Relaxed structures from a DFT study of these cases:
- a 2-atom In cluster on bare NiAl(110)
- a single In adatom on bare NiAl(110)
- a 3-atom In cluster on bare NiAl(110)
- a 4-atom In cluster on bare NiAl(110)

They can include metastable forms and reference structures, such as a clean host or a free molecule. Learned potentials proposed many of the starting structures, and made any amorphous part.

A slab (Al32In4Ni32), relaxed in r2SCAN+rVV10 with the first 32 atoms held:
68
Lattice="11.4299 0 0 -5.7149 8.0822 0 0 0 24.6" pbc="T T F"
Al 1.429 0 2
Al 4.286 0 2
Al 7.144 0 2
Al 10.001 0 2
Ni 0 2.021 2
Ni 2.858 2.021 2
Ni 5.715 2.021 2
Ni 8.572 2.021 2
Al -1.429 4.041 2
Al 1.429 4.041 2
Al 4.286 4.041 2
Al 7.144 4.041 2
Ni -2.858 6.062 2
Ni 0 6.062 2
Ni 2.858 6.062 2
Ni 5.715 6.062 2
Ni 0 0 4.021
Ni 2.858 0 4.021
Ni 5.715 0 4.021
Ni 8.572 0 4.021
Al -1.429 2.021 4.021
Al 1.429 2.021 4.021
Al 4.286 2.021 4.021
Al 7.144 2.021 4.021
Ni -2.858 4.041 4.021
Ni 0 4.041 4.021
Ni 2.858 4.041 4.021
Ni 5.715 4.041 4.021
Al -4.286 6.062 4.021
Al -1.429 6.062 4.021
Al 1.429 6.062 4.021
Al 4.286 6.062 4.021
Ni 0 2.021 5.935
Al 4.278 0.005 6.049
Al 7.154 0.004 6.048
Ni 2.873 2.021 6.019
Ni 5.715 2.021 6.042
Ni 8.556 2.021 6.018
Al 4.276 4.038 6.048
Al 7.152 4.037 6.049
Al -1.426 4.056 6.042
Al 1.427 4.056 6.042
Ni 5.715 6.042 6.028
Ni -2.857 6.062 6.034
Ni 0 6.082 6.028
Ni 2.857 6.062 6.035
Al -4.288 8.068 6.041
Al 4.287 8.067 6.042
Al -1.389 2.021 7.94
Al 1.388 2.021 7.942
Ni 5.716 0.031 7.953
Ni -2.832 4.048 8.022
Ni 2.835 4.046 8.023
Ni 5.714 4.011 7.953
Ni -0.001 4.099 8.011
Ni 5.716 8.025 8.01
Ni -2.882 8.077 8.022
Ni 2.881 8.078 8.023
Al 4.286 6.012 8.139
Al 7.143 6.011 8.139
Al -1.428 6.113 8.14
Al 1.429 6.112 8.14
Al 4.263 2.021 8.158
Al 7.167 2.022 8.159
In 1.547 0.362 10.317
In 9.887 0.361 10.315
In -1.537 3.678 10.316
In 1.553 3.683 10.317

A slab (Al32In4Ni32), relaxed in r2SCAN+rVV10 with the first 32 atoms held:
68
Lattice="11.4299 0 0 -5.7149 8.0822 0 0 0 24.6" pbc="T T F"
Al 1.429 0 2
Al 4.286 0 2
Al 7.144 0 2
Al 10.001 0 2
Ni 0 2.021 2
Ni 2.858 2.021 2
Ni 5.715 2.021 2
Ni 8.572 2.021 2
Al -1.429 4.041 2
Al 1.429 4.041 2
Al 4.286 4.041 2
Al 7.144 4.041 2
Ni -2.858 6.062 2
Ni 0 6.062 2
Ni 2.858 6.062 2
Ni 5.715 6.062 2
Ni 0 0 4.021
Ni 2.858 0 4.021
Ni 5.715 0 4.021
Ni 8.572 0 4.021
Al -1.429 2.021 4.021
Al 1.429 2.021 4.021
Al 4.286 2.021 4.021
Al 7.144 2.021 4.021
Ni -2.858 4.041 4.021
Ni 0 4.041 4.021
Ni 2.858 4.041 4.021
Ni 5.715 4.041 4.021
Al -4.286 6.062 4.021
Al -1.429 6.062 4.021
Al 1.429 6.062 4.021
Al 4.286 6.062 4.021
Al 1.426 0.001 6.044
Al 4.289 0.001 6.045
Ni 0.006 2.016 6.007
Ni 2.857 2.014 6.027
Ni 5.709 2.016 6.008
Ni 8.572 2.037 6
Al 1.429 4.039 6.036
Al 4.285 4.039 6.036
Al -1.421 4.054 6.023
Al 7.137 4.054 6.024
Ni -2.857 6.064 6.033
Ni 0.007 6.071 6.024
Ni 2.858 6.059 6.006
Ni 5.708 6.07 6.023
Al 1.438 8.081 6.063
Al 4.277 8.08 6.063
Ni 2.857 0.015 7.949
Ni 2.857 4.019 7.946
Ni -0.001 4.052 7.939
Ni 5.715 4.052 7.939
Al -1.414 2.061 8.014
Al 7.13 2.063 8.017
Ni -2.857 4.113 7.977
Ni -0.003 8.075 8.021
Ni 5.719 8.074 8.02
Ni 8.573 0.017 8.063
Al 1.417 2.027 8.142
Al 4.297 2.027 8.141
Al 1.44 6.019 8.114
Al 4.275 6.019 8.114
Al -4.296 6.084 8.139
Al -1.419 6.085 8.14
In 6.894 0.147 10.287
In 10.254 0.151 10.287
In 8.583 3.322 10.378
In 8.575 1.18 12.613

A slab (Al32In4Ni32), relaxed in r2SCAN+rVV10 with the first 32 atoms held:
68
Lattice="11.4299 0 0 -5.7149 8.0822 0 0 0 24.6" pbc="T T F"
Al 1.429 0 2
Al 4.286 0 2
Al 7.144 0 2
Al 10.001 0 2
Ni 0 2.021 2
Ni 2.858 2.021 2
Ni 5.715 2.021 2
Ni 8.572 2.021 2
Al -1.429 4.041 2
Al 1.429 4.041 2
Al 4.286 4.041 2
Al 7.144 4.041 2
Ni -2.858 6.062 2
Ni 0 6.062 2
Ni 2.858 6.062 2
Ni 5.715 6.062 2
Ni 0 0 4.021
Ni 2.858 0 4.021
Ni 5.715 0 4.021
Ni 8.572 0 4.021
Al -1.429 2.021 4.021
Al 1.429 2.021 4.021
Al 4.286 2.021 4.021
Al 7.144 2.021 4.021
Ni -2.858 4.041 4.021
Ni 0 4.041 4.021
Ni 2.858 4.041 4.021
Ni 5.715 4.041 4.021
Al -4.286 6.062 4.021
Al -1.429 6.062 4.021
Al 1.429 6.062 4.021
Al 4.286 6.062 4.021
Al 1.425 0.001 6.048
Al 4.29 0.001 6.048
Ni -0.006 2.014 6.027
Ni 2.858 2.019 6.037
Ni 5.722 2.014 6.028
Ni 8.571 2.023 6.009
Al -1.43 4.044 6.038
Al 1.424 4.029 6.025
Al 4.292 4.029 6.026
Al 7.145 4.044 6.038
Ni 2.858 6.048 5.999
Ni -2.857 6.07 6.03
Ni -0.008 6.066 6.009
Ni 5.723 6.066 6.01
Al 7.151 0.004 6.063
Al 9.993 0.003 6.063
Ni -0.001 4.032 7.944
Ni 5.717 4.032 7.941
Ni -0.001 0.01 8.027
Ni 5.714 0.009 8.027
Ni 2.856 3.976 7.987
Ni -2.856 4.065 7.951
Al 1.415 6.024 8.014
Al 4.299 6.022 8.015
Ni -2.857 8.07 7.954
Al 1.42 2 8.145
Al 4.297 2.002 8.145
Al -1.442 2.061 8.119
Al 7.155 2.062 8.121
Al -1.418 6.058 8.149
Al 7.133 6.058 8.147
Ni 2.856 8.068 8.061
In 1.185 7.913 10.298
In 4.528 7.919 10.298
In 2.847 4.807 10.386
In 2.859 6.92 12.668

A slab (Al32In4Ni32), relaxed in RPBE with the first 32 atoms held:
68
Lattice="11.4299 0 0 -5.7149 8.0822 0 0 0 24.6" pbc="T T F"
Al 1.429 0 2
Al 4.286 0 2
Al 7.144 0 2
Al 10.001 0 2
Ni 0 2.021 2
Ni 2.858 2.021 2
Ni 5.715 2.021 2
Ni 8.572 2.021 2
Al -1.429 4.041 2
Al 1.429 4.041 2
Al 4.286 4.041 2
Al 7.144 4.041 2
Ni -2.858 6.062 2
Ni 0 6.062 2
Ni 2.858 6.062 2
Ni 5.715 6.062 2
Ni 0 0 4.021
Ni 2.858 0 4.021
Ni 5.715 0 4.021
Ni 8.572 0 4.021
Al -1.429 2.021 4.021
Al 1.429 2.021 4.021
Al 4.286 2.021 4.021
Al 7.144 2.021 4.021
Ni -2.858 4.041 4.021
Ni 0 4.041 4.021
Ni 2.858 4.041 4.021
Ni 5.715 4.041 4.021
Al -4.286 6.062 4.021
Al -1.429 6.062 4.021
Al 1.429 6.062 4.021
Al 4.286 6.062 4.021
Ni 5.715 6.062 6.009
Al 1.423 0.012 6.13
Al 10.007 0.012 6.13
Ni 0 2.042 6.086
Ni 2.857 2.021 6.089
Ni 5.715 2 6.086
Ni 8.573 2.021 6.09
Al -1.439 4.048 6.126
Al 1.439 4.048 6.126
Al 4.293 4.029 6.129
Al 7.137 4.029 6.13
Ni -2.856 6.062 6.079
Ni 0 6.062 6.106
Ni 2.855 6.062 6.079
Al -1.439 8.075 6.126
Al 1.44 8.075 6.127
Ni 0 4.075 8.099
Al 4.324 6.061 8.111
Al 7.105 6.062 8.112
Ni 0 8.049 8.1
Ni 2.834 0.005 8.174
Ni 8.597 0.005 8.174
Ni 0 0.051 8.185
Ni 2.881 4.037 8.173
Ni 5.714 3.99 8.185
Ni 8.549 4.037 8.174
Al 4.288 1.975 8.274
Al 7.141 1.974 8.274
Al -1.426 2.067 8.274
Al 1.426 2.067 8.274
Al -1.456 6.062 8.307
Al 1.456 6.062 8.307
In 4.077 4.33 10.62
In 7.345 4.326 10.617
In -4.071 7.796 10.621
In 4.09 7.796 10.617

A slab (Al32In4Ni32), relaxed in RPBE with the first 32 atoms held:
68
Lattice="11.4299 0 0 -5.7149 8.0822 0 0 0 24.6" pbc="T T F"
Al 1.429 0 2
Al 4.286 0 2
Al 7.144 0 2
Al 10.001 0 2
Ni 0 2.021 2
Ni 2.858 2.021 2
Ni 5.715 2.021 2
Ni 8.572 2.021 2
Al -1.429 4.041 2
Al 1.429 4.041 2
Al 4.286 4.041 2
Al 7.144 4.041 2
Ni -2.858 6.062 2
Ni 0 6.062 2
Ni 2.858 6.062 2
Ni 5.715 6.062 2
Ni 0 0 4.021
Ni 2.858 0 4.021
Ni 5.715 0 4.021
Ni 8.572 0 4.021
Al -1.429 2.021 4.021
Al 1.429 2.021 4.021
Al 4.286 2.021 4.021
Al 7.144 2.021 4.021
Ni -2.858 4.041 4.021
Ni 0 4.041 4.021
Ni 2.858 4.041 4.021
Ni 5.715 4.041 4.021
Al -4.286 6.062 4.021
Al -1.429 6.062 4.021
Al 1.429 6.062 4.021
Al 4.286 6.062 4.021
Al 1.422 0.002 6.132
Al 4.293 0.002 6.133
Ni 0 2.017 6.073
Ni 2.857 2.013 6.093
Ni 5.715 2.017 6.073
Ni 8.572 2.036 6.06
Al 1.428 4.038 6.117
Al 4.287 4.038 6.117
Al -1.423 4.055 6.106
Al 7.138 4.055 6.106
Ni -2.857 6.067 6.104
Ni 0.009 6.072 6.09
Ni 2.857 6.058 6.065
Ni 5.706 6.072 6.09
Al 7.156 0 6.153
Al 9.989 0 6.152
Ni 2.857 0.017 8.109
Ni 2.857 4.017 8.1
Ni -2.857 4.111 8.139
Ni 0 4.053 8.094
Ni 5.715 4.053 8.094
Ni 8.572 0.013 8.242
Al -1.426 2.057 8.163
Al 7.141 2.057 8.164
Ni 0.005 8.077 8.196
Ni 5.71 8.077 8.196
Al 1.415 2.026 8.295
Al 4.3 2.026 8.295
Al 1.443 6.026 8.261
Al 4.272 6.026 8.261
Al -4.298 6.086 8.293
Al -1.417 6.086 8.293
In 6.843 0.161 10.579
In 10.302 0.162 10.579
In 8.575 3.373 10.639
In 8.573 1.194 13.065
